DFT results

At the r²SCAN+rVV10 level, glassy Hf-Ta-O (cation ratio Hf:Ta = 55:45) (remark: a learned potential made the glass; this method failed its lab check; its conductivities tend to be low) shows a Allen-Feldman thermal conductivity (600 K) of 0.904 W/(m K).

At the r²SCAN+rVV10 level, glassy Ga-Sn-Zn-Zr-O (cation ratio Ga:Sn:Zn:Zr = 50:23:18:9) (remark: a learned potential made the glass; this method failed its lab check; its conductivities tend to be low) shows a Allen-Feldman thermal conductivity (600 K) of 0.981 W/(m K).

According to r²SCAN+rVV10, amorphous Hf50Ba24Si18La8 oxynitride with 42% N (remark: a learned potential made the glass; this method failed its lab check; its conductivities tend to be low) has a Allen-Feldman thermal conductivity (100 K) of 0.320 W/(m K), a Allen-Feldman thermal conductivity (150 K) of 0.407 W/(m K), a Allen-Feldman thermal conductivity (200 K) of 0.472 W/(m K), a Allen-Feldman thermal conductivity (250 K) of 0.520 W/(m K), a Allen-Feldman thermal conductivity (400 K) of 0.600 W/(m K) and a Allen-Feldman thermal conductivity (500 K) of 0.626 W/(m K).

According to r²SCAN+rVV10, glassy Zr-La-Al-Nb-O (cation ratio Zr:La:Al:Nb = 37:31:25:7) (remark: a learned potential made the glass; this method failed its lab check; its conductivities tend to be low) has a Allen-Feldman thermal conductivity (100 K) of 0.402 W/(m K), a Allen-Feldman thermal conductivity (150 K) of 0.569 W/(m K), a Allen-Feldman thermal conductivity (200 K) of 0.690 W/(m K), a Allen-Feldman thermal conductivity (250 K) of 0.776 W/(m K), a Allen-Feldman thermal conductivity (400 K) of 0.913 W/(m K) and a Allen-Feldman thermal conductivity (500 K) of 0.955 W/(m K).

At the r²SCAN+rVV10 level, glassy Zn-Ga-O (cation ratio Zn:Ga = 67:33) (remark: a learned potential made the glass; this method failed its lab check; its conductivities tend to be low) shows a Allen-Feldman thermal conductivity (100 K) of 0.481 W/(m K), a Allen-Feldman thermal conductivity (150 K) of 0.613 W/(m K), a Allen-Feldman thermal conductivity (200 K) of 0.699 W/(m K), a Allen-Feldman thermal conductivity (250 K) of 0.756 W/(m K), a Allen-Feldman thermal conductivity (400 K) of 0.844 W/(m K) and a Allen-Feldman thermal conductivity (500 K) of 0.870 W/(m K).

According to r²SCAN+rVV10, glassy La33.9Mg5.1Sr3.4O54.2N3.5 (remark: a learned potential made the glass; this method failed its lab check; its conductivities tend to be low) has a Allen-Feldman thermal conductivity (100 K) of 0.427 W/(m K), a Allen-Feldman thermal conductivity (150 K) of 0.552 W/(m K), a Allen-Feldman thermal conductivity (200 K) of 0.630 W/(m K), a Allen-Feldman thermal conductivity (250 K) of 0.679 W/(m K), a Allen-Feldman thermal conductivity (400 K) of 0.748 W/(m K) and a Allen-Feldman thermal conductivity (500 K) of 0.767 W/(m K).

According to r²SCAN+rVV10, glassy Zr29Hf3.5La2.1O60.2N5.2 (remark: a learned potential made the glass; this method failed its lab check; its conductivities tend to be low) has a Allen-Feldman thermal conductivity (100 K) of 0.453 W/(m K), a Allen-Feldman thermal conductivity (150 K) of 0.644 W/(m K), a Allen-Feldman thermal conductivity (200 K) of 0.781 W/(m K), a Allen-Feldman thermal conductivity (250 K) of 0.877 W/(m K), a Allen-Feldman thermal conductivity (400 K) of 1.03 W/(m K) and a Allen-Feldman thermal conductivity (500 K) of 1.07 W/(m K).

At the r²SCAN+rVV10 level, glassy ZTO (Sn:Zn = 57:43) (remark: a learned potential made the glass; this method failed its lab check; its conductivities tend to be low) shows a Allen-Feldman thermal conductivity (100 K) of 0.460 W/(m K), a Allen-Feldman thermal conductivity (150 K) of 0.609 W/(m K), a Allen-Feldman thermal conductivity (200 K) of 0.711 W/(m K), a Allen-Feldman thermal conductivity (250 K) of 0.781 W/(m K), a Allen-Feldman thermal conductivity (400 K) of 0.891 W/(m K) and a Allen-Feldman thermal conductivity (500 K) of 0.924 W/(m K).

According to r²SCAN+rVV10, glassy Al19.2Si19.2O49.8N11.7 (remark: a learned potential made the glass; this method failed its lab check; its conductivities tend to be low) has a Allen-Feldman thermal conductivity (100 K) of 0.472 W/(m K), a Allen-Feldman thermal conductivity (150 K) of 0.720 W/(m K), a Allen-Feldman thermal conductivity (200 K) of 0.907 W/(m K), a Allen-Feldman thermal conductivity (250 K) of 1.05 W/(m K), a Allen-Feldman thermal conductivity (400 K) of 1.29 W/(m K) and a Allen-Feldman thermal conductivity (500 K) of 1.37 W/(m K).

At the r²SCAN+rVV10 level, glassy Si-K-Na-O (cation ratio Si:K:Na = 61:30:9) (remark: a learned potential made the glass; this method failed its lab check; its conductivities tend to be low) shows a Allen-Feldman thermal conductivity (100 K) of 0.345 W/(m K), a Allen-Feldman thermal conductivity (150 K) of 0.441 W/(m K), a Allen-Feldman thermal conductivity (200 K) of 0.506 W/(m K), a Allen-Feldman thermal conductivity (250 K) of 0.553 W/(m K), a Allen-Feldman thermal conductivity (400 K) of 0.638 W/(m K) and a Allen-Feldman thermal conductivity (500 K) of 0.670 W/(m K).

According to r²SCAN+rVV10, glassy B-Si-H-O (22 at.% Si, 14 at.% H and 8 at.% O, balance B, ρ = 1.694 g/cm³) (remark: a learned potential made the glass; this method failed its lab check; its conductivities tend to be low) has a Allen-Feldman thermal conductivity (600 K) of 0.578 W/(m K).

At the r²SCAN+rVV10 level, glassy Te-Se-Sb (39 at.% Se and 12 at.% Sb, balance Te) (remark: a learned potential made the glass; this method failed its lab check; its conductivities tend to be low) shows a Allen-Feldman thermal conductivity (100 K) of 0.134 W/(m K), a Allen-Feldman thermal conductivity (150 K) of 0.139 W/(m K), a Allen-Feldman thermal conductivity (200 K) of 0.141 W/(m K), a Allen-Feldman thermal conductivity (250 K) of 0.142 W/(m K), a Allen-Feldman thermal conductivity (400 K) of 0.143 W/(m K) and a Allen-Feldman thermal conductivity (500 K) of 0.143 W/(m K).

According to r²SCAN+rVV10, glassy Te-Sb-Se (32 at.% Sb and 18 at.% Se, balance Te) (remark: a learned potential made the glass; this method failed its lab check; its conductivities tend to be low) has a Allen-Feldman thermal conductivity (100 K) of 0.149 W/(m K), a Allen-Feldman thermal conductivity (150 K) of 0.155 W/(m K), a Allen-Feldman thermal conductivity (200 K) of 0.158 W/(m K), a Allen-Feldman thermal conductivity (250 K) of 0.159 W/(m K), a Allen-Feldman thermal conductivity (400 K) of 0.160 W/(m K) and a Allen-Feldman thermal conductivity (500 K) of 0.161 W/(m K).

At the r²SCAN+rVV10 level, amorphous Ba50Hf27Ta23 oxide (remark: a learned potential made the glass; this method failed its lab check; its conductivities tend to be low) shows a Allen-Feldman thermal conductivity (100 K) of 0.301 W/(m K), a Allen-Feldman thermal conductivity (150 K) of 0.374 W/(m K), a Allen-Feldman thermal conductivity (200 K) of 0.426 W/(m K), a Allen-Feldman thermal conductivity (250 K) of 0.463 W/(m K), a Allen-Feldman thermal conductivity (400 K) of 0.522 W/(m K) and a Allen-Feldman thermal conductivity (500 K) of 0.540 W/(m K).

According to r²SCAN+rVV10, glassy Hf-Ba-Sc-O (cation ratio Hf:Ba:Sc = 60:35:5) (remark: a learned potential made the glass; this method failed its lab check; its conductivities tend to be low) has a Allen-Feldman thermal conductivity (100 K) of 0.334 W/(m K), a Allen-Feldman thermal conductivity (150 K) of 0.436 W/(m K), a Allen-Feldman thermal conductivity (200 K) of 0.512 W/(m K), a Allen-Feldman thermal conductivity (250 K) of 0.565 W/(m K), a Allen-Feldman thermal conductivity (400 K) of 0.648 W/(m K) and a Allen-Feldman thermal conductivity (500 K) of 0.672 W/(m K).

At the r²SCAN+rVV10 level, glassy Al-Si-O (cation ratio Al:Si = 81:19) (remark: a learned potential made the glass; this method failed its lab check; its conductivities tend to be low) shows a Allen-Feldman thermal conductivity (100 K) of 0.517 W/(m K), a Allen-Feldman thermal conductivity (150 K) of 0.813 W/(m K), a Allen-Feldman thermal conductivity (200 K) of 1.04 W/(m K), a Allen-Feldman thermal conductivity (250 K) of 1.21 W/(m K), a Allen-Feldman thermal conductivity (400 K) of 1.50 W/(m K) and a Allen-Feldman thermal conductivity (500 K) of 1.59 W/(m K).

According to r²SCAN+rVV10, glassy Ge-S-As-Se (26 at.% S, 22 at.% As and 21 at.% Se, balance Ge) (remark: a learned potential made the glass; this method failed its lab check; its conductivities tend to be low) has a Allen-Feldman thermal conductivity (600 K) of 0.191 W/(m K).

At the r²SCAN+rVV10 level, glassy Si-P-Zn-O (cation ratio Si:P:Zn = 62:20:18) (remark: a learned potential made the glass; this method failed its lab check; its conductivities tend to be low) shows a Allen-Feldman thermal conductivity (600 K) of 0.901 W/(m K).

According to r²SCAN+rVV10, glassy Te-As-Sb (33 at.% As and 32 at.% Sb, balance Te) (remark: a learned potential made the glass; this method failed its lab check; its conductivities tend to be low) has a Allen-Feldman thermal conductivity (100 K) of 0.139 W/(m K), a Allen-Feldman thermal conductivity (150 K) of 0.145 W/(m K), a Allen-Feldman thermal conductivity (200 K) of 0.147 W/(m K), a Allen-Feldman thermal conductivity (250 K) of 0.148 W/(m K), a Allen-Feldman thermal conductivity (400 K) of 0.149 W/(m K) and a Allen-Feldman thermal conductivity (500 K) of 0.149 W/(m K).

According to r²SCAN+rVV10, amorphous C66H34 at 1.743 g/cm³ (remark: a learned potential made the glass; this method failed its lab check; its conductivities tend to be low) has a Allen-Feldman thermal conductivity (100 K) of 0.344 W/(m K), a Allen-Feldman thermal conductivity (150 K) of 0.535 W/(m K), a Allen-Feldman thermal conductivity (200 K) of 0.703 W/(m K), a Allen-Feldman thermal conductivity (250 K) of 0.848 W/(m K), a Allen-Feldman thermal conductivity (400 K) of 1.15 W/(m K) and a Allen-Feldman thermal conductivity (500 K) of 1.28 W/(m K).

According to r²SCAN+rVV10, amorphous As8Te60S32 (remark: a learned potential made the glass; this method failed its lab check; its conductivities tend to be low) has a Allen-Feldman thermal conductivity (100 K) of 0.135 W/(m K), a Allen-Feldman thermal conductivity (150 K) of 0.140 W/(m K), a Allen-Feldman thermal conductivity (200 K) of 0.143 W/(m K), a Allen-Feldman thermal conductivity (250 K) of 0.144 W/(m K), a Allen-Feldman thermal conductivity (400 K) of 0.145 W/(m K) and a Allen-Feldman thermal conductivity (500 K) of 0.145 W/(m K).

At the r²SCAN+rVV10 level, glassy Se-As-In (26 at.% As and 17 at.% In, balance Se) (remark: a learned potential made the glass; this method failed its lab check; its conductivities tend to be low) shows a Allen-Feldman thermal conductivity (600 K) of 0.176 W/(m K).

According to r²SCAN+rVV10, amorphous Ge51Ti49 oxide (remark: a learned potential made the glass; this method failed its lab check; its conductivities tend to be low) has a Allen-Feldman thermal conductivity (100 K) of 0.425 W/(m K), a Allen-Feldman thermal conductivity (150 K) of 0.573 W/(m K), a Allen-Feldman thermal conductivity (200 K) of 0.674 W/(m K), a Allen-Feldman thermal conductivity (250 K) of 0.747 W/(m K), a Allen-Feldman thermal conductivity (400 K) of 0.873 W/(m K) and a Allen-Feldman thermal conductivity (500 K) of 0.916 W/(m K).

According to r²SCAN+rVV10, amorphous Ti50Ta26Zr24 oxide (remark: a learned potential made the glass; this method failed its lab check; its conductivities tend to be low) has a Allen-Feldman thermal conductivity (100 K) of 0.423 W/(m K), a Allen-Feldman thermal conductivity (150 K) of 0.617 W/(m K), a Allen-Feldman thermal conductivity (200 K) of 0.762 W/(m K), a Allen-Feldman thermal conductivity (250 K) of 0.868 W/(m K), a Allen-Feldman thermal conductivity (400 K) of 1.04 W/(m K) and a Allen-Feldman thermal conductivity (500 K) of 1.10 W/(m K).